DD-PBE0 on HSE06 geometries predicts that a Mg-on-Hf substitution adjacent to a W-on-Hf substitution in monoclinic hafnia in P21/c, monoclinic (charge -1, spin 1/2, about C1 symmetry, nucleus: Hf with 7 O at 2.04 to 2.24 Å, 3.48 Å from the atom with the most spin) (remark: hardly checked against measurements for such a metal; the isotropic part lacks core polarization) has a ¹⁷⁷Hf isotropic hyperfine parameter a_iso of 6.96 MHz and a ¹⁷⁷Hf dipolar HFC A_dip (A∥ = A_iso + 2A_dip) of 0.24 MHz.
PBEsol on HSE06 geometries predicts that a La-on-Zr substitution adjacent to an Y-on-Hf substitution in HZO in Pc, monoclinic (polar orthorhombic phase, Hf and Zr in alternate (001) planes, charge -1, spin 1/2, about C1 symmetry, nucleus: Hf with 7 O at 2.02 to 2.27 Å, 4.01 Å from the atom with the most spin) (remark: this charge is never the stable one; the isotropic part lacks core polarization) has a ¹⁷⁷Hf isotropic hyperfine parameter a_iso of 6.22 MHz and a ¹⁷⁷Hf dipolar HFC A_dip (A∥ = A_iso + 2A_dip) of 5.06 MHz.